Simulation summary

Compound & Space group & System & lab value & Method & Result \\
\hline
Ga2AlP3 & I-4m2 & - & - & PET-MAD-S 1.6+D3(BJ) (machine-learned potential) & cell volume per atom 20 Å³ per atom \\
rutile-type ZrO2 & P42/mnm & Ge substituting for Zr, 1 in 8 & undoped ZrO2 (phase not stated): band gap 5.6 eV (nominal reported gap) & HSE06@PBE & calculated largest energy gap near the Fermi level 4.631 eV; calculated E_LUMO − E_HOMO 4.631 eV \\
BaSrTi2O6 (BST 50/50) & Fm-3m, #225 & - & - & PBEsol & ρ 5.689 g/cc; avg. NN distance r_NN 2.129 Å; lattice constant a 7.865 Å; Sr–neighbour distance averaged over the 12 closest atoms 2.781 Å; Ba–neighbour distance averaged over the 12 closest atoms 2.781 Å \\
NbTa & Pm-3m, #221 & - & - & PBEsol & bulk modulus 192 GPa \\